[r2SCAN] amorphous In-Ga oxide (In:Ga = 1:5), Ga atom (bonded to 5 O; 3.26 Å from the defect) at interstitial H (charge -1; as H on metal; nearest metals Ga at 1.6 Å, In at 2.1 Å, Ga at 3.0 Å, Ga at 3.0 Å and Ga at 3.3 Å) (remark: not checked against measurements; a learned potential made the glass; usually not the lowest form at this charge; without the cell's charged background, about 0.2 eV higher per unit of positive charge; with the core hole its sign may differ): initial-state Ga 1s binding energy relative to the average for gallium in the defect-free film = -0.27 eV, ΔEB(Ga 1s, initial state) with respect to the same site in the defect-free cell = -0.18 eV
[r2SCAN] non-crystalline Ga-Zn oxide of metal composition Ga:Zn = 1:1, Ga atom (bonded to 5 O; 3.90 Å from the defect) at interstitial H (charge +1; as a hydroxyl; nearest metals Ga at 2.3 Å, Zn at 2.4 Å, Zn at 2.5 Å, Ga at 2.7 Å and Ga at 2.8 Å) (remark: not checked against measurements; a learned potential made the glass; without the cell's charged background, about 0.2 eV higher per unit of positive charge; with the core hole its sign may differ): initial-state Ga 1s binding energy relative to the average for gallium in the defect-free film = 0.07 eV, ΔEB(Ga 1s, initial state) with respect to the same site in the defect-free cell = 0.06 eV
[r2SCAN] non-crystalline Ga-Zn oxide of metal composition Ga:Zn = 5:1, Ga atom (neighbours O at 1.89, 1.90, 1.97 and 1.99 Å; H at 1.70 Å; nearest metal Zn at 2.76 Å; 1.7 Å from the defect) at an O vacancy with one H 2.4 Å away (charge -1; as H on metal; the missing O was bonded to 3 Ga; the metals nearest to the vacant site are Ga at 1.5 Å, Ga at 1.7 Å, Ga at 2.1 Å, Ga at 3.1 Å and Zn at 3.4 Å) (remark: not checked against measurements; a learned potential made the glass; metals trap two of the electrons; without the cell's charged background, about 0.2 eV higher per unit of positive charge; with the core hole its sign may differ): initial-state Ga 1s binding energy relative to the average for gallium in the defect-free film = 0.07 eV, ΔEB(Ga 1s, initial state) with respect to the same site in the defect-free cell = 0.03 eV
[r2SCAN] amorphous In-Ga-Zn oxide (In:Ga:Zn = 2:3:1), Ga atom (bonded to 5 O; 3.92 Å from the defect) at an O vacancy with one H 2.9 Å away (charge -1; as H on metal; the missing O was bonded to 2 In and 2 Ga; the metals nearest to the vacant site are Zn at 0.9 Å, In at 2.2 Å, In at 2.4 Å, Ga at 2.6 Å and Zn at 3.4 Å) (remark: not checked against measurements; a learned potential made the glass; metals trap two of the electrons, and in HSE06 such forms are almost never as stable as charge +1; without the cell's charged background, about 0.2 eV higher per unit of positive charge; with the core hole its sign may differ): initial-state Ga 1s binding energy relative to the average for gallium in the defect-free film = -0.12 eV, ΔEB(Ga 1s, initial state) with respect to the same site in the defect-free cell = -0.09 eV
[r2SCAN] amorphous Ga₂O₃, Ga atom (with a share of the trapped electrons; neighbours O at 1.87, 1.94 and 1.98 Å; nearest metal Ga at 2.43 Å; 1.41 Å from the defect) at an O vacancy (charge 0; the missing O was bonded to 3 Ga; nearest metals Ga at 1.4 Å, Ga at 1.6 Å, Ga at 2.3 Å, Ga at 3.1 Å and Ga at 3.6 Å) (remark: not checked against measurements; a learned potential made the glass; with the core hole its sign may differ): initial-state Ga 1s binding energy relative to the average for gallium in the defect-free film = 0.40 eV, ΔEB(Ga 1s, initial state) with respect to the same site in the defect-free cell = 0.29 eV
[r2SCAN] amorphous Ga-Zn oxide (Ga:Zn = 2:1), Ga atom (bonded to 4 O; 3.39 Å from the defect) at an O vacancy (charge +2; the missing O was bonded to 2 Ga and 1 Zn; nearest metals Ga at 1.9 Å, Ga at 2.1 Å, Zn at 2.5 Å, Ga at 3.4 Å and Ga at 3.5 Å) (remark: not checked against measurements; a learned potential made the glass; without the cell's charged background, about 0.2 eV higher per unit of positive charge; with the core hole its sign may differ): initial-state Ga 1s binding energy relative to the average for gallium in the defect-free film = 0.74 eV, ΔEB(Ga 1s, initial state) with respect to the same site in the defect-free cell = 0.44 eV
[r2SCAN] amorphous indium gallium zinc oxide with an atomic ratio of In:Ga:Zn = 3:2:1, Ga atom (bonded to 4 O; 3.15 Å from the defect) at interstitial H (charge -1; as H on metal; nearest metals Zn at 1.8 Å, In at 1.9 Å, Ga at 2.6 Å, Ga at 3.0 Å and In at 3.0 Å) (remark: not checked against measurements; a learned potential made the glass; usually not the lowest form at this charge; without the cell's charged background, about 0.2 eV higher per unit of positive charge; with the core hole its sign may differ): initial-state Ga 1s binding energy relative to the average for gallium in the defect-free film = -0.10 eV, ΔEB(Ga 1s, initial state) with respect to the same site in the defect-free cell = -0.01 eV
[r2SCAN] amorphous indium gallium zinc oxide with an atomic ratio of In:Ga:Zn = 1:3:2, Ga atom (bonded to 4 O; 3.80 Å from the defect) at an O vacancy holding one H (charge -1; as H on metal; the missing O was bonded to 2 Ga and 1 Zn; nearest metals Ga at 1.5 Å, Ga at 1.6 Å, Zn at 2.0 Å, Ga at 3.5 Å and Zn at 3.5 Å) (remark: not checked against measurements; a learned potential made the glass; metals trap two of the electrons, and in HSE06 such forms are almost never as stable as charge +1; without the cell's charged background, about 0.2 eV higher per unit of positive charge; with the core hole its sign may differ): initial-state Ga 1s binding energy relative to the average for gallium in the defect-free film = -0.18 eV, ΔEB(Ga 1s, initial state) with respect to the same site in the defect-free cell = -0.26 eV
[r2SCAN] amorphous In-Ga-Zn oxide (In:Ga:Zn = 1:4:1), Ga atom (bonded to 4 O; 3.76 Å from the defect) at an O vacancy holding one H (charge -1; as H on metal; the missing O was bonded to 3 Ga; nearest metals Ga at 1.5 Å, Ga at 2.1 Å, Ga at 2.4 Å, Ga at 3.7 Å and Ga at 3.8 Å) (remark: not checked against measurements; a learned potential made the glass; metals trap two of the electrons, and in HSE06 such forms are almost never as stable as charge +1; without the cell's charged background, about 0.2 eV higher per unit of positive charge; with the core hole its sign may differ): initial-state Ga 1s binding energy relative to the average for gallium in the defect-free film = -0.08 eV, ΔEB(Ga 1s, initial state) with respect to the same site in the defect-free cell = 0.01 eV
[r2SCAN] amorphous indium gallium zinc oxide with an atomic ratio of In:Ga:Zn = 3:1:2, Ga atom (bonded to 4 O; 3.17 Å from the defect) at interstitial H (charge -1; as a hydroxyl; nearest metals Zn at 2.4 Å, Zn at 2.5 Å, Ga at 2.9 Å, Ga at 3.2 Å and In at 3.3 Å) (remark: not checked against measurements; a learned potential made the glass; it may ionize in a larger cell; metals trap two of the electrons, and in HSE06 such forms are almost never as stable as charge +1; includes a lasting rearrangement of the glass; without the cell's charged background, about 0.2 eV higher per unit of positive charge; with the core hole its sign may differ): initial-state Ga 1s binding energy relative to the average for gallium in the defect-free film = -0.07 eV, ΔEB(Ga 1s, initial state) with respect to the same site in the defect-free cell = -0.08 eV
[r2SCAN] non-crystalline In-Ga oxide of metal composition In:Ga = 1:2, Ga atom (bonded to 5 O; 2.46 Å from the defect) at interstitial H (charge -1; as H on metal; nearest metals Ga at 1.7 Å, In at 2.1 Å, Ga at 2.5 Å, Ga at 3.1 Å and Ga at 3.4 Å) (remark: not checked against measurements; a learned potential made the glass; usually not the lowest form at this charge; without the cell's charged background, about 0.2 eV higher per unit of positive charge; with the core hole its sign may differ): initial-state Ga 1s binding energy relative to the average for gallium in the defect-free film = -0.36 eV, ΔEB(Ga 1s, initial state) with respect to the same site in the defect-free cell = -0.01 eV